{"formula": "Al vacancy near the Si3N4/Al0.25Ga0.75N interface, polar faces of Al0.25Ga0.75N", "case": "5.8 Å into the Al0.25Ga0.75N from interface 1, the metal face, (0001), of Al0.25Ga0.75N against Si3N4, at a site bonded to 4 N", "xc": "HSE06 hybrid DFT", "remark": "one site in one model; this method missed its lab check; includes rebonding", "vertical trap level above EV of Al0.25Ga0.75N, charge state 0 → -1 [eV]": 2.10, "Franck-Condon relaxation energy in charge state -1 after the vertical transition from 0 [eV]": 0.54, "vertical trap level above EV of Al0.25Ga0.75N, charge state -1 → 0 [eV]": 0.66, "Franck-Condon relaxation energy in charge state 0 after the vertical transition from -1 [eV]": 0.91, "total mass-weighted displacement, 0/-1 [amu^½ Å]": 3.7}